Calculations on Ho3S4 [Cmmm] with phonons alone in r2SCAN, at 300 K yield an electron mean free path λ at 300 K (r2SCAN) of 10.9 nm.

Calculations on zircon-type erbium orthovanadate with r2SCAN+U yield a calculated density of 6.03 g/cc and an energy relative to competing phases of -158 meV atom⁻¹.